Computed values

Formula & Symmetry & Method & Result \\
\hline
Fr2AsOF5 & I4mm & PET-MAD-S 1.6 (machine-learned potential) & c44 4.86 GPa; Poisson's ratio ν_H in the Hill approximation 0.357; polycrystalline longitudinal sound velocity 2.421 km s⁻¹; S-wave velocity of the polycrystalline material 1.141 km s⁻¹; Debye temperature Θ_D from the average sound velocity 138.3 K \\
Mg2OS & I-42d & MACE-MPA-0+D3(BJ) (machine-learned potential) & c44 42.02 GPa; Poisson's ratio ν_H in the Hill approximation 0.369; polycrystalline longitudinal sound velocity 6.489 km s⁻¹; S-wave velocity of the polycrystalline material 2.954 km s⁻¹; Debye temperature Θ_D from the average sound velocity 390.0 K \\
MgGa2Se4 & P-42m & r2SCAN & c44 25.67 GPa; Poisson's ratio ν_H in the Hill approximation 0.281; polycrystalline longitudinal sound velocity 4.063 km s⁻¹; S-wave velocity of the polycrystalline material 2.243 km s⁻¹; Debye temperature Θ_D from the average sound velocity 253.3 K \\
Sc2Zn2O5 & P-3m1 & PBEsol & c44 -0.47 GPa \\